Calculated properties

1. the reaction W(C6H6)2(g) + 12 HCOOH(g) → W(s) + 24 CO(g) + 18 H2(g): RPBE//rev-vdW-DF2 (remark: this method missed its lab check, putting depositions too far uphill) electronic reaction energy 22.73 eV, reaction free energy with each gas at 1 bar (200 °C) -1.49 eV, reaction free energy with each gas at 1 bar (300 °C) -5.55 eV, reaction free energy with each gas at 1 bar (400 °C) -9.64 eV
2. the reaction Ru(Me-amd)2(CO)2(g) + 4 H2O(g) → Ru(s) + 4 HCN(g) + 6 CO(g) + 11 H2(g), Me-amd: N,N'-dimethylacetamidinate: RPBE//rev-vdW-DF2 (remark: this method missed its lab check, putting depositions too far uphill) electronic reaction energy 13.87 eV, reaction free energy with each gas at 1 bar (200 °C) 0.72 eV, reaction free energy with each gas at 1 bar (300 °C) -1.43 eV, reaction free energy with each gas at 1 bar (400 °C) -3.60 eV
3. reaction MoO2(acac)2(g) + 6 SiH(CH3)3(g) → Mo(s) + 5 Si(CH3)3(OH)(g) + 3 CHCCCH(g) + SiO(g) + 7 H2(g) + CH4(g), acac: acetylacetonate: rev-vdW-DF2 (remark: this method missed its lab check, putting depositions too far uphill) electronic reaction energy 12.71 eV, reaction free energy with each gas at 1 bar (200 °C) 4.41 eV, reaction free energy with each gas at 1 bar (300 °C) 2.96 eV, reaction free energy with each gas at 1 bar (400 °C) 1.48 eV
4. the reaction Co(EtCp)2(g) + 5 CH3CH(CH3)OH(g) → Co(s) + 5 CH3C(CH3)O(g) + 7 C2H4(g): r2SCAN+rVV10//rev-vdW-DF2 (remark: this method missed its lab check, putting depositions too far uphill) electronic reaction energy 6.29 eV, reaction free energy with each gas at 1 bar (200 °C) 0.43 eV, reaction free energy with each gas at 1 bar (300 °C) -0.64 eV, reaction free energy with each gas at 1 bar (400 °C) -1.70 eV
5. reaction 2 Mo(N(CH3)2)4(g) + 8/3 (CH3)3CNH2(g) → Mo2N(s) + 8/3 CH3C(CH2)CH3(g) + 8 HN(CH3)2(g) + 5/6 N2(g): r2SCAN+rVV10//rev-vdW-DF2 (remark: this method missed its lab check, putting depositions too far uphill) electronic reaction energy 0.02 eV, reaction free energy with each gas at 1 bar (200 °C) -5.45 eV, reaction free energy with each gas at 1 bar (300 °C) -6.52 eV, reaction free energy with each gas at 1 bar (400 °C) -7.57 eV
6. reaction Ni(EtCp)2(g) + 28 H2O(g) → Ni(s) + 14 CO2(g) + 37 H2(g): r2SCAN+rVV10//rev-vdW-DF2 (remark: this method missed its lab check, putting depositions too far uphill) electronic reaction energy 15.92 eV, reaction free energy with each gas at 1 bar (200 °C) -1.62 eV, reaction free energy with each gas at 1 bar (300 °C) -3.91 eV, reaction free energy with each gas at 1 bar (400 °C) -6.30 eV
7. the reaction TiI4(g) + 10 SiH2I2(g) → TiSi2(s) + 8 SiHI3(g) + 6 H2(g): r2SCAN+rVV10//rev-vdW-DF2 (remark: this method missed its lab check, putting depositions too far uphill) electronic reaction energy -0.04 eV, reaction free energy with each gas at 1 bar (200 °C) -1.22 eV, reaction free energy with each gas at 1 bar (300 °C) -1.43 eV, reaction free energy with each gas at 1 bar (400 °C) -1.66 eV
8. reaction Al(CH3CH(CH2)CH3)3(g) + Ru(CO)5(g) → RuAl(s) + 3 CH3C(CH2)CH3(g) + 5 CO(g) + 3/2 H2(g): r2SCAN+rVV10//rev-vdW-DF2 (remark: this method missed its lab check, putting depositions too far uphill) electronic reaction energy 4.57 eV, reaction free energy with each gas at 1 bar (200 °C) -1.22 eV, reaction free energy with each gas at 1 bar (300 °C) -2.28 eV, reaction free energy with each gas at 1 bar (400 °C) -3.33 eV
9. reaction 1/2 [Cu(Me-amd)]2(g) + HCOOH(g) → Cu(s) + HMe-amd(g) + CO2(g) + 1/2 H2(g), HMe-amd: N,N'-dimethylacetamidine, Me-amd: N,N'-dimethylacetamidinate: r2SCAN+rVV10//rev-vdW-DF2 (remark: this method missed its lab check, putting depositions too far uphill) electronic reaction energy -0.81 eV, reaction free energy with each gas at 1 bar (200 °C) -1.58 eV, reaction free energy with each gas at 1 bar (300 °C) -1.73 eV, reaction free energy with each gas at 1 bar (400 °C) -1.87 eV
10. reaction Hf(CH3O)(MeCp)2(CH3)(g) + 2 SiH2I2(g) → HfSi(s) + 2 cyclo[C(CH2)CHCHCHCH](g) + SiI4(g) + HCHO(g) + 3 H2(g) + CH4(g): RPBE//rev-vdW-DF2 (remark: this method missed its lab check, putting depositions too far uphill) electronic reaction energy 4.12 eV, reaction free energy with each gas at 1 bar (200 °C) 0.59 eV, reaction free energy with each gas at 1 bar (300 °C) -0.04 eV, reaction free energy with each gas at 1 bar (400 °C) -0.66 eV
11. 3 HfF₄ (g) + 6 (CH₃)₂NNH₂ (g) → Hf₃N₄ (s) + 6 CH₃NCH₂ (g) + 2 NH₃ (g) + 12 HF (g): optB88-vdW//rev-vdW-DF2 (remark: this method missed its lab check, putting depositions too far uphill) electronic reaction energy 9.00 eV, reaction free energy with each gas at 1 bar (200 °C) 0.80 eV, reaction free energy with each gas at 1 bar (300 °C) -0.69 eV, reaction free energy with each gas at 1 bar (400 °C) -2.21 eV
12. reaction 5 MoCl4(g) + 29/3 SiH3N(CH3)2(g) → Mo5Si3(s) + 20/3 SiHCl3(g) + 29/3 CH3NCH2(g) + 16 H2(g): r2SCAN+rVV10//rev-vdW-DF2 (remark: this method missed its lab check, putting depositions too far uphill) electronic reaction energy -0.77 eV, reaction free energy with each gas at 1 bar (200 °C) -12.39 eV, reaction free energy with each gas at 1 bar (300 °C) -14.38 eV, reaction free energy with each gas at 1 bar (400 °C) -16.40 eV